Simulation summary

| compound | symmetry | system | method | remark | substitution energy E_sub [eV] |
|---|---|---|---|---|---|
| Ti8C5 | R-3m | Se substituting for C (site 3 of 3), 1 in 10 | SevenNet-l3i5 (machine-learned potential) | - | 0.41 |
| WMoS4 | P-6m2 | Nb substituting for Mo, under +2% of biaxial strain in the (0001) plane, 1 in 4 | PET-OMat-S+D3(BJ) (machine-learned potential) | - | -0.60 |
| trigonal GaLaMg | P31m | Li_Mg defect, 1 in every 9 substituted | GGA-PBEsol | - | 0.16 |
| monoclinic ZrHfS4 | P2/m | Cl_S defect (next to 1 Hf and 2 Zr), biaxial strain: +2%, strain plane: (100) ({0001} in the hexagonal basis), doping level: 1 in 16 | r2SCAN+rVV10 | doubtful: it includes the strain energy of another functional's geometry | -0.17 |
| LuAu3Al7 | R-3c | Cd substituting for Au, 1 in 12 | GGA-PBE | - | 1.97 |
| rhombohedral GeSb2S4 | R3m | Pb_Sb defect (site 1 of 2), 1 in every 8 substituted | LDA | - | -0.62 |
| trigonal Al4TeSeS2 | P3m1 | Si_Al defect (site 3 of 4), 1 in every 16 substituted | LDA | - | 1.92 |
| rhombohedral ZrHfC2 | R-3m | Ge_C defect, 1 in every 32 substituted | PET-OMat-S (machine-learned potential) | - | 2.87 |